DFT results

3-atom Fe cluster on bare W-terminated WC(0001), lowest flat-lying form by r²SCAN+rVV10 -> smallest Fe-Fe separation within the cluster 2.66 Å, distance to the nearest surface W atom 2.46 Å, cluster charge by Bader (QTAIM) partitioning -0.19 e, net Hirshfeld spin moment of the cluster 9.0 μB, binding energy of the cluster to the surface, relative to the free cluster in the same frozen geometry (positive if bound) 9.81 eV
Fe cluster with 4 atoms on Rh(111), lowest heaped or upright form by PBEsol -> smallest Fe-Fe separation within the cluster 2.26 Å, distance to the nearest surface Rh atom 2.44 Å, cluster charge by Bader (QTAIM) partitioning 1.05 e, net Hirshfeld spin moment of the cluster 12.0 μB, binding energy of the cluster to the surface, relative to the free cluster in the same frozen geometry (positive if bound) 9.37 eV